Computed values

r²SCAN run on LaB2N3 (P21, no. 4) finished: enthalpy of formation = -1.43 eV atom⁻¹